{"formula": "Gd₂OsAg", "sg": "Fm3̄m, #225", "xc": "r2SCAN", "net magnetization [μ_B/atom]": 3.6}
{"formula": "Ru₄Rh₅", "sg": "I4/mmm, #139", "xc": "r2SCAN", "shear modulus [GPa]": 188, "Young's modulus (Y) [GPa]": 468}
{"formula": "CaSn₂O₃", "sg": "Pnma, #62", "case": "scheme: MBD-FI, parts: layers", "xc": "HSE06 without dispersion (on r²SCAN+rVV10's structures)", "exfoliation energy (HSE06, no vdW correction) [meV/Å²]": 4.9}
{"formula": "Mg7Al22O40", "sg": "Cm", "case": "interstitial Br", "xc": "the study of a defect (r²SCAN, against HSE06's band edges)", "formation energy of the defect with the Fermi level at mid-gap, under growth conditions that favour it [eV]": 7.89, "midgap interstitial formation energy E_form relative to the elemental phase [eV]": 6.81}
{"formula": "SiAs2Te4", "sg": "R-3m", "xc": "HSE06", "calculated smallest valence-to-conduction band separation at the same k-point [eV]": 0.21, "calculated electronic band gap Eg with SOC included [eV]": 0.18}
{"formula": "ZnGe₁₅Si₁₆S₄₈", "sg": "P1, #1", "xc": "r²SCAN+D4", "shear modulus [GPa]": 13, "Young's modulus (Y) [GPa]": 31}
{"formula": "Pd₈Zn₂P", "sg": "C2/m, #12", "case": "(201) surface plane", "xc": "r2SCAN", "remark": "on (201), next to Pd", "r2SCAN H₂O(g) dissociative chemisorption barrier [eV]": 0.57, "ΔE‡_diss(H₂O*, r²SCAN) [eV]": 1.07, "r²SCAN transition state energy for dissociative chemisorption of H₂O [eV]": 0.567, "H₂O dissociated-state energy with the fragments next to each other (r2SCAN meta-GGA) [eV]": 0.05}
{"formula": "Y₃GeN₂", "sg": "P6₃/mmc, #194", "xc": "r2SCAN", "net magnetization [μ_B/atom]": 0.0}
{"formula": "TaMn", "sg": "Pm3̄m, #221", "case": "(111) surface plane, no spin", "xc": "r2SCAN", "E_surf [J m-2]": 3.7}
{"formula": "Na₆Sr₁₈PbRu₅O₃₆", "sg": "P3̄, #147", "xc": "r2SCAN", "volumetric mass density [g/cc]": 5.31, "energy above the lowest-energy combination of other phases [meV/atom]": 7, "atomisation energy per atom [eV atom⁻¹]": 5.04, "density of states at the Fermi level [per eV per atom]": 0.25}
{"formula": "HfNb₃C₄", "sg": "Pm3̄m, #221", "xc": "r²SCAN, harmonic", "r2SCAN-calculated lowest optical vibrational frequency at Γ (minus sign for imaginary modes) [cm^-1]": 182, "r2SCAN maximum zone-center phonon frequency without the nonanalytic correction [cm^-1]": 634, "DFT (r2SCAN) frequency of the lowest-lying period-doubling lattice mode (imaginary taken as negative) [cm^-1]": 32, "frequency of the most unstable phonon mode from r2SCAN (negative, or 0 if all modes are stable) [cm^-1]": 0, "r²SCAN maximum phonon frequency ω_max [cm^-1]": 728, "centre of gravity of the r²SCAN vibrational density of states [cm^-1]": 372}
{"formula": "YIrSi", "sg": "P2₁3, #198", "xc": "r2SCAN", "current spin polarisation (positive for majority spin) [%]": 0.00, "lowest intraband plasma frequency over all polarization directions [eV]": 2.81, "largest principal plasma frequency [eV]": 2.81, "ρ0λ [10⁻¹⁶ Ω m²]": 31.9, "(ρλ)_min (best transport axis) [10⁻¹⁶ Ω m²]": 31.9, "resistivity times electron mean free path along the axis where the product is largest [10⁻¹⁶ Ω m²]": 31.9}